Q: What does RPBE give for B2 ScRu (space group Pm-3m) (remark: doubtful)?
A: The mean density of states in a window of roughly ±0.4 eV centred on E_F is 0.901 states/eV per atom.

Q: What does PET-OMat-S (machine-learned potential) give for Cr at the Mo position (CrMo) in orthorhombic MoPt2W (space group Pmm2, no. 25) (1 in 8)?
A: The substitution energy is 0.39 eV.

Task: estimate the PBEsol result for the (101) tetragonal bismuth oxyselenide surface (space group I4/mmm, no. 139) (7.4 Å film).
Answer: average distance from each atom to its closest neighbor 2.314 Å, slab thickness between the outermost nuclei 5.798 Å and shortest nearest-neighbor distance 2.155 Å

Task: estimate the PBE result for monoclinic LiSbSe2 (space group Cm, no. 8) (remark: doubtful: the gap is so narrow that the bands may be crossed or inverted).
Answer: calculated VBM–CBM gap 0.02 eV

Task: estimate the rev-vdW-DF2 result for TlI (space group Cmcm).
Answer: formation enthalpy -0.86 eV atom⁻¹
In the lab, TlI (Cmcm) shows a formation enthalpy of -123.5 kJ/mol.

Task: estimate the PBEsol result for the (100) monoclinic GeSi3Ti2 surface (space group C2, no. 5) (4.2 Å film).
Answer: surface energy σ 1.74 J/m²

Task: estimate the HSE06@PBE result for a sheet of Sb2SSeTe (space group Pm) (2 layers).
Answer: calculated VBM–CBM gap 0.69 eV

Q: What does PBE give for the (10-10) trigonal CHfN2Zr2 surface (space group P-3m1, no. 164) (11.2 Å film) (remark: doubtful: it includes the strain energy of another functional's geometry)?
A: The surface energy σ is 2.70 J/m².